compound & symmetry & functional & average interband ε$_2$ from 800 to 2500 nm & spectrally averaged (700–1350 nm) volume-normalised absorption of a small nanosphere in water [μm² per μm³] & spectrally averaged (400–700 nm) volume-normalised absorption of a small nanosphere in water [μm² per μm³] \\
\hline
NiTa$_2$B$_2$ & Immm & r²SCAN & 32.2 & 5.5 & 13.6 \\
Sc4Bi3Se & R-3m & r²SCAN & 18.7 & 5.3 & 13.3 \\